According to revM06, H₄NiO₂I₂ [#53] (at p = 2.5 GPa) has a maximum atom-resolved spin moment of 1.657 Bohr magnetons and a median photon energy of the optical transitions of 11.17 eV.

According to HSE06 hybrid DFT, Li₂Ba₂SbBi [#187] (sheared by +1.5% between the [0001] and [112̄0] axes) (remark: doubtful) has an electron effective mass of 0.34 m0.

According to r2SCAN meta-GGA, TaTiCo₃Cu [#160] (remark: doubtful: the cells may be in different spin or electronic states, so their differences needn't come from the stated change) has a formation energy per atom of 0.0 eV/atom.

At the DFT (PBEsol) level, Pt₂PbSn [#43] shows a density of states N(E) averaged over approximately EF ± 0.4 eV of 0.424 states/eV per atom, a G_Hill of 39.53 GPa, a polycrystalline Young's modulus (Hill) of 107.5 GPa, a ν (Hill average) of 0.360, a polycrystalline longitudinal sound velocity of 3.572 km s⁻¹ and a transverse sound velocity vt of the polycrystalline aggregate of 1.669 km s⁻¹.

At the DFT-LDA level, ZrNi₂Si₂ [#139] shows a density of states N(E) averaged over approximately EF ± 0.2 eV of 0.573 states/eV per atom.

According to DFT (PBEsol), CdMnSSe [#25] (FM spin arrangement) has a magnetic moment per atom of 1.2 μ_B/atom.

According to DFT (PBEsol), Zr₄MoC₄ [#87] has a frequency of the lowest Γ-point optical mode (negative values denote imaginary frequencies) of 186.4 1/cm.

At the DFT (PBEsol) level, TiMn2Pt [P4/mmm] (spins up-up-down-down) shows a ⟨dNN⟩ of 2.649 angstrom.

According to r2SCAN meta-GGA, Zr₅TiGa₂C₂ [#38] has an average volume per atom of 17 A^3/atom.

According to SevenNet-l3i5 (machine-learned potential), Hf₅In₂Sn [#139] has an average volume per atom of 22 A^3/atom.

At the DFT (PBEsol) level, KFe₂S₂ [#139] shows a formation energy per atom of -0.8 eV/atom.

At the r2SCAN meta-GGA level, Cu₂C₂N₂SeS [#156] shows a calculated lowest direct bandgap of 2.144 eV.

At the HSE06 hybrid DFT level, Mg₈SSe₇ [#156] (-4.5% biaxial strain parallel to (0001)) shows a lattice parameter a of 4.007 angstrom, a unit-cell parameter c of 28.11 angstrom, a ρ of 3.311 g/cm³, a ⟨dNN⟩ of 2.503 angstrom, a shortest bond length from Mg to its first coordination sphere of 2.437 angstrom and a longest center-to-vertex distance in the Mg coordination polyhedron of 2.560 angstrom.

At the HSE12s+SOC level, HfPt₂Se₅Te [#156] (+1.5% (0001) biaxial strain, out-of-plane dimension fixed) shows a calculated energy gap of 0.0 eV.

According to PBEsol+DMFT, Pd₄In [#74] has a largest persistent d-electron local moment in the paramagnet of 0.046 Bohr magnetons, a largest equal-time local magnetic moment of any d shell of 0.701 Bohr magnetons and a quasiparticle mass enhancement of 1.081.

According to DFT-LDA, AgPdSn [#216] (remark: without LO-TO splitting) has a top zone-centre optical mode of 189 1/cm.

According to PET-OMAD-S (machine-learned potential), MgLi₂SiSe₄ [#121] has a K0 of 37 GPa.

At the r2SCAN meta-GGA level, Ta3Ti3WIr5 [Cmm2] (at 5 GPa) shows a lattice parameter a of 4.218 angstrom, a cell parameter along the b axis of 12.69 angstrom, a unit-cell parameter c of 6.829 angstrom, a ρ of 16.64 g/cm³, a ⟨dNN⟩ of 2.641 angstrom and a shortest bond length from Ta to its first coordination sphere of 2.728 angstrom.

According to DFT (PBEsol), Zr3Pd3Al2Ga [Ama2] has an average volume per atom of 17 A^3/atom.

At the GAM level, Sr₅PbS₆ [#162] (remark: without LO-TO splitting) shows a top zone-centre optical mode of 242 1/cm.

At the PET-MAD-S 1.6 (machine-learned potential) level, Zr₅Pt₃ [#115] (remark: without LO-TO splitting) shows a top zone-centre optical mode of 259 1/cm.

At the EV93 level, Li₂TlGaSe₄ [#121] (sheared by +4.5% between the [001] and [110] axes) shows a calculated lowest direct bandgap of 1.142 eV.

At the HSE06 hybrid DFT level, Ga₆AlPSb₆ [#44] (-3% (001) biaxial strain, out-of-plane dimension fixed) shows a ⟨dNN⟩ of 2.525 angstrom, a shortest bond length from P to its first coordination sphere of 2.357 angstrom and a longest center-to-vertex distance in the P coordination polyhedron of 2.423 angstrom.

At the r2SCAN meta-GGA level, Fe3Cu4 [R3] (on the lattice of Fe3Ni4) shows a ⟨dNN⟩ of 2.464 angstrom and a ⟨d⟩ from the Cu site to its 12 NNs of 2.508 angstrom.